Calculated properties

[r²SCAN] monoclinic LiAmW2O8 (P2/c, monoclinic): nearest neighbours (W–O) = 1.77 Å, nearest neighbours (Li–O) = 2.00 Å, nearest neighbours (Am–O) = 2.27 Å
[r²SCAN] rhombohedral WCr2Rh9 (R3m, rhombohedral): nearest neighbours (Cr–Rh) = 2.64 Å, nearest neighbours (W–Rh) = 2.65 Å, nearest neighbours (Rh–Rh) = 2.66 Å